compound; symmetry; functional; remark; TiNbN2–TiNbC2 mixing energy (P4/mmm endmembers as reference) [meV/atom]
TiNbCN; I-4m2, tetragonal; r²SCAN; doubtful: it includes the strain energy of another functional's geometry; -40.80